Simulation summary

## ZrSHCl [R3m], +1.2% uniaxial strain along [1-100]
r2SCAN+D3(BJ) results
strain energy: 1.226 meV per atom
uniaxial stress (+ tensile, − compressive): 1.918 GPa

## ScInAlN3 [P3m1], (0001) plane strained biaxially by +2%, remaining dimensions unchanged
PET-OMat-S (machine-learned potential) results
strain energy: 13.03 meV per atom
average in-plane stress (tensile positive): 9.067 GPa

## gallium(III) phosphate [I-4], uniaxially strained by +1% along [110]
MACE-MPA-0 (machine-learned potential) results
strain energy: 0.178 meV per atom
uniaxial stress (+ tensile, − compressive): 0.354 GPa

## rock-salt SrO [Fm-3m], +1% uniaxial strain along [110], other dimensions held
rigid-ion Morse (force field) results
strain energy: 0.667 meV per atom
uniaxial stress (+ tensile, − compressive): 1.243 GPa